C at an interstitial site near the interface between (1$\bar{1}$00)-oriented 4H-SiC and its SiO$_2$ overlayer, 1.0 Å into the amorphous SiO2 from interface 2, bonded to 1 C + 1 O at charge +2, bonded to 1 C + 1 O + 1 Si at charge -2; HSE06 (remark: one site in one model; a metastable level; this method missed its lab check); vertical +2 → +1 trap level referenced to the VBM of 4H-SiC: 1.97 eV; Franck-Condon shift in the final state of the +2 → +1 charge transition: 1.58 eV; mass-weighted distortion ΔQ (+2/+1): 2.1 amu^½ Å
N2H4(a) → NH2NH(a) + H(a) on the Mo(110) surface with a preadsorbed iodine density of 6.2 atoms/nm², supercell area of 1.12 nm²; optB88-vdW//rev-vdW-DF2 (remark: the same calculation in rev-vdW-DF2 missed its lab check on clean surfaces' barriers); activation energy (E$_a$) relative to the adsorbed reactant state: 0.84 eV; activation barrier for the back reaction starting from separately adsorbed products: 1.79 eV; change in transition-state energy from the clean surface, with both energies relative to the gas: 0.77 eV